First-principles data

Crystal; Symmetry; System; Method; Remark; γ_surf [J/m2]; observed
rhombohedral intermetallic Au2InSnBi2(11-20); R3m, rhombohedral; 7.1 Å slab; SevenNet-0 (machine-learned potential); -; 0.23; -
TaWSi4; C2/m; (100) surface, 8.0 Å film; r2SCAN; doubtful: it includes the strain energy of another functional's geometry; 2.24; -
monoclinic ordered NiGe0.5Si0.5(100); P21, monoclinic; 13.6 Å slab; MACE-MPA-0 (machine-learned potential); -; 0.72; -
GaAlP2; P3m1; (11-20) surface, 5.7 Å film; PET-OMat-S (machine-learned potential); -; 0.77; -
ZrAlC2; P4/mmm; (110) surface, 4.6 Å film; LDA; -; 1.35; -
trigonal Ga3P2As(11-20); P3m1, trigonal; 5.8 Å slab; PBEsol+D3; doubtful: it includes the strain energy of another functional's geometry; 1.01; -
orthorhombic gallium aluminum arsenide Ga2AlAs3(100); Imm2, orthorhombic; 4.1 Å slab; PBE; -; 0.49; -
TiIrSi2; P21/m; (100) surface, 9.2 Å film; PET-OMAD-S (machine-learned potential); -; 1.18; -
orthorhombic thorium rhenium boride ThReB4(010); Cmmm, orthorhombic; 14.3 Å slab; PBEsol; -; 2.57; -
rhombohedral As3P(10-11); R-3m, rhombohedral; 5.4 Å slab; SCAN; doubtful: it includes the strain energy of another functional's geometry; 0.23; -
LaAuAl3; I4mm; (100) surface, 6.5 Å film; PBE; doubtful: it includes the strain energy of another functional's geometry; 1.21; -
orthorhombic ordered W0.8Mo0.2(010); Fmmm, orthorhombic; 9.0 Å slab; PBE; -; 3.15; -
rhombohedral ordered CdS0.5Se0.5(11-20); R3m, rhombohedral; 8.4 Å slab; PBEsol; -; 0.36; -
cubic NiSi2 (nickel disilicide); Fm-3m, cubic; (110) surface, 13.5 Å slab; r2SCAN; -; 1.23; -
tetragonal SiO2 (silicon dioxide); I41/amd, tetragonal; (100) surface, 7.0 Å slab; PBEsol; -; 1.32; SiO2 (phase not stated): mean surface energy 0.287 J/m²
rhombohedral GaInPSb(11-20); R3m, rhombohedral; 4.3 Å slab; PBE; -; 0.22; -